compound	method	sheet resistance R_s [Ω/sq]	activated dopant concentration at the surface [10¹⁹ cm⁻³]
42-nm-thick silicon film containing 6×10²⁰ phosphorus atoms/cm³ on a wafer with 2×10¹⁷ boron atoms/cm³ after heat treatment at 1250 °C for 0.001 seconds	PBEsol	113	40.5